With DFT-r2SCAN, we obtain for Sr2Pt4Ga3Bi (P-4m2) a unscreened plasma energy of free electrons of 4.23 eV, a least unscreened plasma energy over polarisations of 2.31 eV, a lowest plasmon of 12.42 eV, a plasmonic quality −ε1/ε2 at 633 nm of 0.67, a sunlight absorbed by an opaque piece of 35 % and a daylight through a 10 nm film of 33 %.
Calculations on Sc3ZrRu (C2/m) with DFT-r2SCAN yield a unscreened plasma energy of free electrons of 2.17 eV, a least unscreened plasma energy over polarisations of 1.62 eV, a lowest plasmon of 13.39 eV, a sunlight absorbed by an opaque piece of 44 %, a daylight through a 10 nm film of 25 % and a width of hyperbolic range of 0.00 eV.
Calculations on YNiSi3 (Cmmm) with DFT-r2SCAN yield a unscreened plasma energy of free electrons of 4.19 eV, a least unscreened plasma energy over polarisations of 2.59 eV, a lowest plasmon of 17.36 eV, a sunlight absorbed by an opaque piece of 47 %, a daylight through a 10 nm film of 22 % and a width of hyperbolic range of 0.00 eV.
With DFT-r2SCAN, we obtain for HoMo3B7 (Pnma) a unscreened plasma energy of free electrons of 2.88 eV, a least unscreened plasma energy over polarisations of 2.33 eV, a lowest plasmon of 22.28 eV, a sunlight absorbed by an opaque piece of 45 %, a daylight through a 10 nm film of 21 % and a width of hyperbolic range of 0.00 eV.
Calculations on ScNi2Zn3 (P6/mmm) with DFT-r2SCAN yield a unscreened plasma energy of free electrons of 5.74 eV, a least unscreened plasma energy over polarisations of 5.04 eV, a lowest plasmon of 5.48 eV, a plasmonic quality −ε1/ε2 at 633 nm of 0.17, a sunlight absorbed by an opaque piece of 37 % and a daylight through a 10 nm film of 31 %.
Calculations on IrZnIn (Pmmm) with DFT-r2SCAN yield a unscreened plasma energy of free electrons of 6.85 eV, a least unscreened plasma energy over polarisations of 5.60 eV, a lowest plasmon of 12.95 eV, a plasmonic quality −ε1/ε2 at 633 nm of 0.75, a sunlight absorbed by an opaque piece of 38 % and a daylight through a 10 nm film of 63 %.
Calculations on YMnRu (Imma) with DFT-r2SCAN yield a unscreened plasma energy of free electrons of 3.64 eV, a least unscreened plasma energy over polarisations of 2.89 eV, a lowest plasmon of 12.91 eV, a plasmonic quality −ε1/ε2 at 633 nm of 0.16, a sunlight absorbed by an opaque piece of 39 % and a daylight through a 10 nm film of 23 %.
With DFT-r2SCAN, we obtain for MgMnB4 (P6/mmm) a unscreened plasma energy of free electrons of 3.81 eV, a least unscreened plasma energy over polarisations of 1.53 eV, a lowest plasmon of 21.93 eV, a sunlight absorbed by an opaque piece of 50 %, a daylight through a 10 nm film of 36 % and a width of hyperbolic range of 0.56 eV.
Calculations on YPdPtZn (R3m) with DFT-r2SCAN yield a unscreened plasma energy of free electrons of 5.06 eV, a least unscreened plasma energy over polarisations of 3.70 eV, a lowest plasmon of 12.27 eV, a plasmonic quality −ε1/ε2 at 633 nm of 0.31, a sunlight absorbed by an opaque piece of 36 % and a daylight through a 10 nm film of 34 %.
With DFT-r2SCAN, we obtain for Zr5MoZn4 (P4/mmm) a unscreened plasma energy of free electrons of 3.06 eV, a least unscreened plasma energy over polarisations of 2.12 eV, a lowest plasmon of 15.51 eV, a sunlight absorbed by an opaque piece of 44 %, a daylight through a 10 nm film of 21 % and a width of hyperbolic range of 0.00 eV.
With DFT-r2SCAN, we obtain for Mg6Ni2Ag (Immm) a unscreened plasma energy of free electrons of 4.61 eV, a least unscreened plasma energy over polarisations of 4.24 eV, a lowest plasmon of 11.09 eV, a plasmonic quality −ε1/ε2 at 633 nm of 0.68, a sunlight absorbed by an opaque piece of 27 % and a daylight through a 10 nm film of 21 %.
Calculations on LaNi2Ga5 (Immm) with DFT-r2SCAN yield a unscreened plasma energy of free electrons of 5.00 eV, a least unscreened plasma energy over polarisations of 4.32 eV, a lowest plasmon of 13.94 eV, a plasmonic quality −ε1/ε2 at 633 nm of 0.10, a sunlight absorbed by an opaque piece of 41 % and a daylight through a 10 nm film of 23 %.
With DFT-r2SCAN, we obtain for CaIr2In9 (P6/mmm) a unscreened plasma energy of free electrons of 3.20 eV, a least unscreened plasma energy over polarisations of 3.00 eV, a lowest plasmon of 12.45 eV, a plasmonic quality −ε1/ε2 at 633 nm of 0.07, a sunlight absorbed by an opaque piece of 40 % and a daylight through a 10 nm film of 14 %.
Calculations on La8AuAl2 (C2/m) with DFT-r2SCAN yield a unscreened plasma energy of free electrons of 2.19 eV, a least unscreened plasma energy over polarisations of 1.95 eV, a lowest plasmon of 11.47 eV, a plasmonic quality −ε1/ε2 at 633 nm of 0.40, a sunlight absorbed by an opaque piece of 34 % and a daylight through a 10 nm film of 20 %.
Calculations on BaNb7O9 (P4/mmm) with DFT-r2SCAN yield a unscreened plasma energy of free electrons of 2.96 eV, a least unscreened plasma energy over polarisations of 1.54 eV, a lowest plasmon of 13.33 eV, a sunlight absorbed by an opaque piece of 53 %, a daylight through a 10 nm film of 33 % and a width of hyperbolic range of 0.01 eV.
Calculations on Ho5Tl3 (P63/mcm) with DFT-r2SCAN yield a unscreened plasma energy of free electrons of 1.77 eV, a least unscreened plasma energy over polarisations of 1.66 eV, a lowest plasmon of 12.78 eV, a sunlight absorbed by an opaque piece of 48 %, a daylight through a 10 nm film of 28 % and a width of hyperbolic range of 0.00 eV.
Calculations on Rb4CoH6 (Im-3m) with DFT-r2SCAN yield a unscreened plasma energy of free electrons of 2.22 eV, a lowest plasmon of 1.30 eV, an interband onset of 0.50 eV, a width of clear window above plasmon of 0.17 eV, a sunlight absorbed by an opaque piece of 79 % and a daylight through a 10 nm film of 95 %.
Calculations on La8PTe4S3 (R-3m) with r²SCAN+rVV10 yield a unscreened plasma energy of free electrons of 2.40 eV, a least unscreened plasma energy over polarisations of 1.54 eV, a lowest plasmon of 1.93 eV, a width of clear window above plasmon of 0.00 eV, a sunlight absorbed by an opaque piece of 54 % and a daylight through a 10 nm film of 74 %.
Calculations on ScCo2AlC (Cmcm) with DFT-r2SCAN yield a unscreened plasma energy of free electrons of 3.25 eV, a least unscreened plasma energy over polarisations of 2.79 eV, a lowest plasmon of 17.75 eV, a sunlight absorbed by an opaque piece of 47 %, a daylight through a 10 nm film of 25 % and a width of hyperbolic range of 0.00 eV.
Calculations on LaAg3In2 (C2/m) with DFT-r2SCAN yield a unscreened plasma energy of free electrons of 3.35 eV, a least unscreened plasma energy over polarisations of 2.75 eV, a lowest plasmon of 10.80 eV, a plasmonic quality −ε1/ε2 at 633 nm of 0.42, a sunlight absorbed by an opaque piece of 37 % and a daylight through a 10 nm film of 24 %.
Calculations on La4Cu3Zn (Pmm2) with DFT-r2SCAN yield a unscreened plasma energy of free electrons of 3.23 eV, a least unscreened plasma energy over polarisations of 2.90 eV, a lowest plasmon of 6.64 eV, a plasmonic quality −ε1/ε2 at 633 nm of 0.51, a sunlight absorbed by an opaque piece of 37 % and a daylight through a 10 nm film of 28 %.
Calculations on BaCu2InSe4 (I-42m) with r²SCAN+rVV10 yield a unscreened plasma energy of free electrons of 2.05 eV, a least unscreened plasma energy over polarisations of 1.12 eV, a lowest plasmon of 0.90 eV, a width of clear window above plasmon of 0.00 eV, a sunlight absorbed by an opaque piece of 73 % and a daylight through a 10 nm film of 60 %.
With r²SCAN+rVV10, we obtain for PdSbTe (P2_1/c) a unscreened plasma energy of free electrons of 3.82 eV, a least unscreened plasma energy over polarisations of 3.23 eV, a lowest plasmon of 16.47 eV, a sunlight absorbed by an opaque piece of 43 %, a daylight through a 10 nm film of 19 % and a width of hyperbolic range of 0.00 eV.
With DFT-r2SCAN, we obtain for Ni3Cu (P-6m2) a unscreened plasma energy of free electrons of 4.95 eV, a least unscreened plasma energy over polarisations of 3.50 eV, a plasmonic quality −ε1/ε2 at 633 nm of 0.67, a sunlight absorbed by an opaque piece of 29 %, a daylight through a 10 nm film of 20 % and a width of hyperbolic range of 0.00 eV.
Calculations on La2CoGaSn (P4/mmm) with DFT-r2SCAN yield a unscreened plasma energy of free electrons of 3.13 eV, a least unscreened plasma energy over polarisations of 2.80 eV, a lowest plasmon of 12.76 eV, a sunlight absorbed by an opaque piece of 43 %, a daylight through a 10 nm film of 26 % and a width of hyperbolic range of 0.00 eV.
Calculations on SrMg12 (I4/mmm) with DFT-r2SCAN yield a unscreened plasma energy of free electrons of 4.53 eV, a least unscreened plasma energy over polarisations of 4.11 eV, a lowest plasmon of 10.57 eV, a plasmonic quality −ε1/ε2 at 633 nm of 1.9, a sunlight absorbed by an opaque piece of 17 % and a daylight through a 10 nm film of 25 %.
Calculations on Mg15Si (P-6m2) with DFT-r2SCAN yield a unscreened plasma energy of free electrons of 5.05 eV, a lowest plasmon of 11.65 eV, a plasmonic quality −ε1/ε2 at 633 nm of 2.1, a sunlight absorbed by an opaque piece of 13 %, a daylight through a 10 nm film of 20 % and a width of hyperbolic range of 0.00 eV.
Calculations on Nb5Cu4Si4 (I4/m) with DFT-r2SCAN yield a unscreened plasma energy of free electrons of 2.53 eV, a least unscreened plasma energy over polarisations of 2.38 eV, a lowest plasmon of 19.61 eV, a sunlight absorbed by an opaque piece of 45 %, a daylight through a 10 nm film of 23 % and a width of hyperbolic range of 0.00 eV.
With DFT-r2SCAN, we obtain for Ni2P (P-62m) a unscreened plasma energy of free electrons of 3.79 eV, a least unscreened plasma energy over polarisations of 3.62 eV, a sunlight absorbed by an opaque piece of 45 %, a daylight through a 10 nm film of 27 % and a mean interband ε2 from 800 to 2500 nm of 28.
With DFT-r2SCAN, we obtain for TiNi2Ga2 (Pmmn) a unscreened plasma energy of free electrons of 3.69 eV, a least unscreened plasma energy over polarisations of 1.72 eV, a lowest plasmon of 15.54 eV, a sunlight absorbed by an opaque piece of 45 %, a daylight through a 10 nm film of 23 % and a width of hyperbolic range of 0.00 eV.
Calculations on Cu2Ag2Au7 (Imm2) with DFT-r2SCAN yield a unscreened plasma energy of free electrons of 6.77 eV, a least unscreened plasma energy over polarisations of 6.60 eV, a plasmonic quality −ε1/ε2 at 633 nm of 1.5, a sunlight absorbed by an opaque piece of 22 %, a daylight through a 10 nm film of 42 % and a width of hyperbolic range of 0.00 eV.
With DFT-r2SCAN, we obtain for CaV2B6 (Immm) a unscreened plasma energy of free electrons of 3.81 eV, a least unscreened plasma energy over polarisations of 3.69 eV, a lowest plasmon of 20.13 eV, a plasmonic quality −ε1/ε2 at 633 nm of 0.06, a sunlight absorbed by an opaque piece of 45 % and a daylight through a 10 nm film of 30 %.